First-principles data

When Ir5Al4Ge (space group P4/mmm, tetragonal) (under uniaxial strain of -2% in the [110] direction) is calculated with DFT-PBEsol, the lowest optical phonon at the zone centre (negative if imaginary) is 37.54 cm⁻¹. When VCr (space group Pm-3m, cubic) is calculated with PET-OMAD-S (machine-learned potential), the shear modulus (Hill average) is 36.66 GPa, the Young's modulus (Hill average) is 103.9 GPa, the elastic constant C11 is 339.9 GPa, the elastic constant C12 is 144.4 GPa, the elastic constant C44 is 16.30 GPa and the Poisson's ratio (Hill average) is 0.417. We ran DFT-HSE06 on RbAg3Mg4Sb4 (space group I4mm, tetragonal) and found that its computed band gap is 0.00 eV. We ran rMGGAC on BeCdHgSe3 (space group P3m1, trigonal) and found that its computed smallest direct gap is 1.555 eV.